| Crystal | Space group | System | Functional | Remark | Substitution energy [eV] |
|---|---|---|---|---|---|
| In3Ga3S2Te4 | Cm | Se substituting for S (site 1 of 2), 1 in 6 | r²SCAN+D3(BJ) | - | 0.11 |
| monoclinic RhNi5Cu6 | P2/m | Fe_Ni (next to 8 Cu and 4 Ni), 1 out of 10 | rMS-RPBEl | doubtful: it includes the strain energy of another functional's geometry | -0.17 |
| monoclinic Pb3Sn2S3Te2 | Cm | P_S (next to 5 Pb and 1 Sn), 1 out of 9 | DFT-PBEsol | doubtful | 1.31 |
| triclinic BaBi2F12 | P-1 | O_F (site 4 of 6), 1 out of 24 | HSE06+D3(BJ) | doubtful: it includes the strain energy of another functional's geometry | 3.36 |
| Ti3Mo2Ni | P4/mmm | Hf substituting for Mo, 1 in 8 | DFT (r2SCAN) | - | 0.59 |
| Ni3Au3Te8 | R-3m | Bi substituting for Au (6-fold site), 1 in 6 | DFT-PBEsol | - | 0.47 |
| tetragonal HfZr2Cu | P4/mmm | Ta_Hf, 1 out of 8 | r²SCAN-L | doubtful: it includes the strain energy of another functional's geometry | 0.37 |
| infinite-layer CaCuO2 | - | Mo_Cu, 1 out of 8 | PET-OMAD-S (machine-learned potential) | - | -1.49 |
| rutile GeO2 | - | Se_Ge, 1 out of 16 | PET-OMAD-S (machine-learned potential) | - | 4.51 |
| tetragonal CaNb2Ir2 | I4/mmm | Ta_Nb, 1 out of 10 | hybrid DFT (HSE06) | - | -0.15 |
| Nb2GaC MAX phase | P63/mmc | Li substituting for Ga, 1 in 8 | DFT (r2SCAN) | - | 1.42 |
| tetragonal YSi2 | - | Ge_Si, 1 out of 20 | DFT-PBEsol | - | 0.13 |
| Sn2Ge3 | C2/m | P substituting for Ge (site 2 of 3), 1 in 18 | PET-OMat-S (machine-learned potential) | - | 0.32 |
| wolframite-type ScTaO4 | P2/c | Br substituting for O (next to 2 Sc and 1 Ta), 1 in 16 | DFT-PBEsol | - | 5.89 |
| hexagonal Sc5Sn3 | P6_3/mcm | Bi_Sn, 1 out of 12 | r²SCAN+SOC | doubtful: it includes the strain energy of another functional's geometry | 0.18 |
| Cu3Au-type TiPt3 | - | Ir_Ti, 1 out of 8 | DFT-PBEsol | - | 4.28 |